Simulation summary

compound; space group; case; method; result; expt.
tetragonal TiGa; I41/amd, No. 141; -; DFT (r2SCAN); "density 5.99 g/cm³; energy above competing phases 48 meV/atom; cohesive energy 4.24 eV/atom; states at Fermi level 0.65 per eV per atom"; -
TlAgF6; P-1; -; DFT (r2SCAN); "density 6.51 g/cm³; cohesive energy 2.83 eV/atom"; -
trigonal CuScTi2S6; P-31m, No. 162; -; r2SCAN+rVV10; "density 3.67 g/cm³; cohesive energy 5.14 eV/atom"; -
orthorhombic lithium fluoroborate (LiBF4); Cmcm, No. 63; -; DFT (r2SCAN); "density 2.52 g/cm³; energy above competing phases -72 meV/atom; cohesive energy 5.05 eV/atom"; LiBF4 (orthorhombic): density = 1.967 g/cm³
monoclinic Ba2MnSiO6; P21, No. 4; -; r2SCAN+U; "density 5.13 g/cm³; energy above competing phases 41 meV/atom"; -
cubic CeYNi4; F-43m, No. 216; spin polarisation off; DFT (r2SCAN); "density 8.50 g/cm³; cohesive energy 4.77 eV/atom; states at Fermi level 1.03 per eV per atom"; -
orthorhombic LaGeO2N; P212121, No. 19; -; DFT-PBE; "density 5.63 g/cm³; energy above competing phases 114 meV/atom; cohesive energy 5.80 eV/atom"; -
trigonal Li2EuO2; P-3m1, No. 164; -; DFT-PBE; "density 5.58 g/cm³; energy above competing phases 78 meV/atom; cohesive energy 4.42 eV/atom; states at Fermi level 0.24 per eV per atom"; -
rhombohedral Ta3C2N; R-3m, No. 166; -; DFT (r2SCAN); "density 14.72 g/cm³; cohesive energy 8.18 eV/atom; states at Fermi level 0.269 per eV per atom"; -
trigonal PbMnTeO6; P312, No. 149; -; DFT-PBE; "density 6.38 g/cm³; energy above competing phases -85 meV/atom; cohesive energy 4.43 eV/atom"; PbMnTeO6 (kuranakhite, orthorhombic): density = 6.72 g/cm³
cubic TiNi2Cd; Fm-3m, No. 225; -; DFT (r2SCAN); "density 8.39 g/cm³; energy above competing phases 139 meV/atom; cohesive energy 3.96 eV/atom; states at Fermi level 0.72 per eV per atom"; -
CsBiTe2; R-3m; -; DFT-PBE; "density 5.88 g/cm³; cohesive energy 2.65 eV/atom"; -